DFT results

* diamond-cubic Ge in Fd-3m, P on Ge's site next to Sb on Ge's site, at the measured lattice, charge 0, atom: Sb with 3 Ge at 2.62 to 2.63 Å, part of the defect: HSE06 ΔSCF on r²SCAN geometries (remark: such values missed their lab check, which had only other elements; one k-point can split like atoms by about 0.3 eV) ΔEB(Sb 3d) relative to Sb_Ge (q = +1) -0.93 eV